Calculated properties

zero-bias MIM junction of FE Hf₀.₅Zr₀.₅O₂(001) (Pca2_1) with Re(0001) on both sides, 8 cation planes thick, ordered alloy, hcp Re strained to fit the film, abrupt single-domain model, polarization counted from cubic fluorite, at the interface that the polarization points away from by r²SCAN+rVV10 (remark: not checked against measurements; the electrode is strained by up to 5.5%) -> distance from the film's outermost cations to the electrode's first plane 2.72 Å, buckling of the electrode's first plane 0.05 Å, Bader charge of the nearer half of the electrode 2.78 e/nm², mean Bader charge of the film's outermost O -1.19 e, greatest height of the film's O beyond its outermost cations 1.32 Å